Calculated properties

Crystal  Symmetry  Functional  Remark  Alloy formation enthalpy from the P3̄1c parent compounds CsSnBiBr₆ and CsSnBiI₆ [meV/atom]
Bi1 Br2 Cs1 I4 Sn1  Cc  DFT (PBEsol)  doubtful: the cells may differ in a second way, such as a distortion that only some of them made, so their differences needn't come from the stated change  -2.223
Bi2 Br9 Cs2 I3 Sn2  P1  DFT (r2SCAN)  doubtful: it includes the strain energy of another functional's geometry  -1.670